With r2SCAN, we obtain for Mg3Pd3In2 (Immm) a Pd-4d N(EF) per eV per Pd atom of 0.16, an In-5s N(EF) per eV per In atom of 0.11 and an In-5p N(EF) per eV per In atom of 0.31.
With r2SCAN, we obtain for orthorhombic FeCo₆Ni (#38) a Fe-3d N(EF) per eV per Fe atom of 0.63, a Co-3d N(EF) per eV per Co atom of 0.74 and a Ni-3d N(EF) per eV per Ni atom of 0.43.